We ran rev-vdW-DF2 on AlClF on Al-terminated gamma-TiAl(110) and found that its shortest Al–Ti bond length between adsorbate and surface is 2.61 Å, its d_min(Al_ads-Al_surf) is 2.73 Å, its shortest F–Al bond length between adsorbate and surface is 1.91 Å, its Al-Cl bond length of the adsorbed species is 2.14 Å and its Al-F bond length of the adsorbed species is 1.85 Å. We ran vdW-DF2 on AlCl3 adsorbed on bare Ti(0001) (coverage 0.84 per nm², intact) (remark: may include a change of the slab's magnetic state; at best metastable, as a reacted form is lower in r2SCAN+rVV10) and found that its shortest bond from adsorbate Al to surface Ti is 2.54 Å. We ran rev-vdW-DF2 on Al(C2H5)Cp adsorbed on Al-terminated Al3Ti(110) and found that its shortest Al–Ti bond length between adsorbate and surface is 2.73 Å, its d_min(Al_ads-Al_surf) is 2.77 Å, its shortest C–Al bond length between adsorbate and surface is 2.38 Å, its maximum Al-C bond length within the adsorbate is 2.26 Å and its maximum C–C bond distance in the adsorbate is 1.54 Å. We ran vdW-DF2 on AlMe2Cl adsorbed on bare TiN(111), ending in Ti (undissociated, 1.08 molecules/nm²) (remark: the program warned about an electronic state; may include a change of the slab's magnetic state; at best metastable, as a reacted form is lower in r2SCAN+rVV10) and found that its shortest bond from adsorbate Al to surface Ti is 2.69 Å.